| crystal | case | theory | remark | result |
|---|---|---|---|---|
| ZB AlN containing 50% chromium (cation basis) | relaxed lattice parameters and positions (zero stress), one Al24Cr24N48 SQS, no configurational averaging | HSE06 on r²SCAN+rVV10 geometries | not checked against measurements; a structure wasn't relaxed in its final electronic state; an electronic state is unsure; a structure has almost no gap, so the k-mesh may be too coarse; sensitive to the k-mesh or electronic state | relative energy with respect to the wurtzite phase 36.3 meV per formula unit |
| the gas-phase dissociative ionization e⁻ + RuBr4 → RuBr3 + Br⁺ + 2 e⁻ | - | PBE0-D3(BJ)//ωB97X-D3(BJ) | not checked against measurements | thermochemical threshold at 0 K 13.81 eV |
| bare Cu(111) versus methylated amorphous SiO2 (a model of SiOCH), with 2.8 Si-CH3 and 1.4 OH per nm² | initial uptake of bis(cyclopentadienyl)cobalt after the inhibitor butanethiol (100 Pa; a full layer wherever it stays), precursor at 10 Pa | transition-state theory on optB88-vdW//r²SCAN+rVV10 (no better than guessing on published processes) | r2SCAN+rVV10 missed its lab check on sticking probabilities; first steps on ideal surfaces, not a film's selectivity; one patch of a glass that a learned potential made; the slab may have a lower form; this approach missed its lab check on selectivity; uptake on Cu(111) is rough | log10 of the relative uptake rate on Cu(111) versus SiOCH at 150 °C -23.0; log10 of the relative uptake rate on Cu(111) versus SiOCH at 250 °C -19.4 |
| clean TiN(100) surface | reaction BuCN → C5H8N* + H* (by C-H scission, with the H going to the surface's N; BuCN = pentanenitrile), cell footprint 1.16 nm², gas pressure set to 10 Pa | transition-state theory on rev-vdW-DF2//r²SCAN+rVV10 | this method missed its lab check on sticking probabilities; the product can fall back, so it assumes a further step that takes 1 s; with estimated vibrations | log10 of the net rate per site in s⁻¹ at 150 °C, ignoring competing reactions -11.0; log10 of the net rate per site in s⁻¹ at 250 °C, ignoring competing reactions -11.7; log10 of the net rate per site in s⁻¹ at 350 °C, ignoring competing reactions -12.1; log10 of the net rate per site in s⁻¹ at 450 °C, ignoring competing reactions -12.4 |